First-principles data

Y$_2$Se$_3$ (yttrium(III) selenide) (Ia$\bar{3}$) was studied in DFT-r2SCAN, where its formation energy per atom equals -2.2 eV/atom.
Within DFT-r2SCAN, Li$_5$MnN$_2$ (Pmmm) is found to have a formation energy per atom of -0.4 eV/atom.
Within r2SCAN+rVV10, (As2H4)(H2S)6(As4S4)4 (P-1) is found to have a formation energy per atom of -0.1 eV/atom.
Within DFT-r2SCAN, HfNTe (P2/c) is found to have a formation energy per atom of -1.3 eV/atom.
Within rev-vdW-DF2, Cs3Li2ZnPSeS (Pmn21) (no spin) is found to have a formation energy per atom of -1.0 eV/atom.
TiPt$_6$Bi (R$\bar{3}$m) (nonmagnetic calculation) was studied in DFT-r2SCAN, where its formation energy per atom equals -0.5 eV/atom.
K$_{18}$Cd$_{17}$As$_{18}$ (P$\bar{6}$m2) (nonmagnetic calculation) was studied in DFT-r2SCAN, where its formation energy per atom equals -0.5 eV/atom.
CaMn$_2$O$_4$ (Fddd) was studied in r2SCAN+U, where its formation energy per atom equals -2.4 eV/atom.
CsSnGeSiP$_3$ (C2/m) was studied in r2SCAN+rVV10, where its formation energy per atom equals -0.3 eV/atom.
Within r2SCAN+rVV10, InMo$_3$Te$_3$ (P6$_3$/m) is found to have a formation energy per atom of -0.3 eV/atom.
Ba2Mo2O3(O2)F8 (P1) was studied in DFT-r2SCAN, where its formation energy per atom equals -2.9 eV/atom.
Nb$_{12}$BeAl$_4$BC$_6$ (P$\bar{6}$) was studied in DFT-r2SCAN, where its formation energy per atom equals -0.5 eV/atom.
CaMg2N2 (P-3m1) was studied in DFT-HSE06, where its formation energy per atom equals -0.8 eV/atom.
Cu$_3$PSe$_2$S$_2$ (P$\bar{4}$2$_1$m) was studied in DFT-r2SCAN, where its formation energy per atom equals -0.3 eV/atom.
Within DFT-r2SCAN, BaSr$_2$O$_3$ (P$\bar{3}$m1) is found to have a formation energy per atom of -2.9 eV/atom.
Mg$_{31}$Zn$_8$RuO$_{40}$ (P4/m) was studied in DFT-r2SCAN, where its formation energy per atom equals -2.6 eV/atom.
BaZrSb$_2$ (I$\bar{4}$2d) was studied in HSE06+D3, where its formation energy per atom equals -0.6 eV/atom.
BiIn$_2$AsO$_6$ (R3) was studied in HSEsol, where its formation energy per atom equals -1.4 eV/atom.
Cu$_{24}$PbGe$_7$ (Imm2) was studied in DFT-r2SCAN, where its formation energy per atom equals 0.1 eV/atom.
Within DFT-HSE06, PbMg$_7$S$_8$ (F$\bar{4}$3m) is found to have a formation energy per atom of -1.4 eV/atom.
Na2Ca3Co8Ge8 (I4/mmm) was studied in r2SCAN+rVV10, where its formation energy per atom equals -0.3 eV/atom.
Ni2Cd3Ge (Fd-3m) was studied in r2SCAN+rVV10, where its formation energy per atom equals -0.1 eV/atom.
Within DFT-r2SCAN, W$_2$B (ditungsten boride) (P3$_2$21) is found to have a formation energy per atom of -0.3 eV/atom. When W2B (tetragonal C16 CuAl2-type, I4/mcm) is measured, the formation enthalpy is -65.3 kJ/mol, or -0.226 eV/atom (298 K).
Sc$_2$Cr$_2$GeO$_{11}$ (R$\bar{3}$) was studied in r2SCAN+rVV10, where its formation energy per atom equals -2.4 eV/atom.